Crystal  Case  Theory  Remark  E_a relative to separately adsorbed reactants [eV]
reaction Ir(CH2CHCH2)2* + O* → Ir(CH2CHCH2)* + CH2CH(CH2)O* on the Ir(211) surface  -  rev-vdW-DF2  this method missed its lab check; only an estimate, as no saddle converged  2.59
reaction Ru(cymene)(chd)* + O* → Ru(cyclo[C(CH(CH2)(CH3))CHCHC(CH3)CHCH])(chd)* + OH* on Ru(10-15) precovered with 5.9 O per nm²  1.69 nm² cell, chd: 1,3-cyclohexadiene, cymene: p-cymene  rev-vdW-DF2  this method missed its lab check on clean surfaces' barriers; the layer rearranges into a higher form than its reference, and a lower one may exist; an adsorbed state may be short-lived; it may split as it lands; the search may have missed a lower arrangement of the layer  1.29
the reaction Mo(N(CH3)2)2* + O* → Mo(CH3NCH2)(N(CH3)2)* + OH* on Mo(111)  -  r²SCAN+rVV10//rev-vdW-DF2  the same calculation in rev-vdW-DF2 missed its lab check  0.93
cyclo[CH(O)CHCH2CHCHCH]* + O* → cyclo[CCH(O)CHCHCHCH2]* + OH* on Rh(211)  -  optB88-vdW//rev-vdW-DF2  the same calculation in rev-vdW-DF2 missed its lab check  1.13